SeO2 (P42/mbc) by r²SCAN+rVV10 → binding energy of chains 356 meV/Å, binding energy of chains without the dispersion term 267 meV/Å
TaCl4 (tantalum tetrachloride) (No. 12) by r²SCAN+rVV10 → binding energy of chains 137 meV/Å
ordered HfI0.5Cl2.5 (No. 38) by r²SCAN+rVV10 → binding energy of chains 115 meV/Å
NbOF3 (I4) by r²SCAN+rVV10 → binding energy of chains 320 meV/Å